- ordered Hf<sub>0.5</sub>Zr<sub>0.5</sub>C [P4/mmm]: r²SCAN modulus of rigidity 184 GPa, Young's modulus 438 GPa
- Cu2HgSnTe3S [Cm]: r2SCAN+rVV10 modulus of rigidity 21 GPa, Young's modulus 55 GPa
- La<sub>3</sub>IrSi<sub>2</sub> [Pnma]: r²SCAN modulus of rigidity 28 GPa, Young's modulus 72 GPa
- La<sub>5</sub>RuTe<sub>4</sub> [I4/m]: r2SCAN+rVV10 modulus of rigidity 28 GPa, Young's modulus 72 GPa
- Li<sub>24</sub>CrNb<sub>7</sub>O<sub>32</sub> [Cm]: r²SCAN modulus of rigidity 63 GPa, Young's modulus 156 GPa
- TiCrC<sub>2</sub> [P6<sub>3</sub>/mmc]: GGA-PBEsol modulus of rigidity 200 GPa, Young's modulus 494 GPa
- GaGe<sub>6</sub>Te<sub>8</sub> [R-3]: r2SCAN+rVV10 modulus of rigidity 11 GPa, Young's modulus 29 GPa
- AlSiCN [P3m1]: GGA-PBEsol modulus of rigidity 142 GPa, Young's modulus 348 GPa
- Cu2Hg3S4 [C2/c]: r2SCAN+rVV10 modulus of rigidity 15 GPa, Young's modulus 40 GPa
- Nb<sub>5</sub>Bi [Cmmm]: r²SCAN modulus of rigidity 36 GPa, Young's modulus 102 GPa
- MnGe<sub>2</sub>Se<sub>4</sub> [Cm]: r2SCAN+rVV10 modulus of rigidity 19 GPa, Young's modulus 48 GPa
- W2Fe3Si [P63/mmc]: r²SCAN modulus of rigidity 136 GPa, Young's modulus 343 GPa